Calculated properties

[r2SCAN0] tetragonal SrLu₂S₂H₄ [I4/mmm, #139], uniaxial strain ε = +1% along [100]: computed minimum vertical band gap = 3.634 eV
[r2SCAN] tetragonal Ir₂PtRhAl₂ [P4mm, #99]: a-axis lattice constant = 2.903 angstrom, length of lattice vector c = 9.883 angstrom, D_calc = 14.68 g/cm³, ⟨dNN⟩ = 2.574 angstrom, average nearest-neighbor distance around Rh (CN = 13) = 2.762 angstrom